Compound; Case; Functional; Remark; E_seg relative to the same defect in bulk NiAl (negative = bound) [eV]
diffusion of the Al self-interstitial along the coincidence interface of NiAl(110) with two sheets of graphene; matched at 9:20 surface cells, rotated by 30°, graphene strained by 0.8% and -1.2%; r²SCAN+rVV10; "the same calculation in r2SCAN missed its lab check; an idealized interface; the defect's lowest form includes an antisite, and might come apart"; -4.80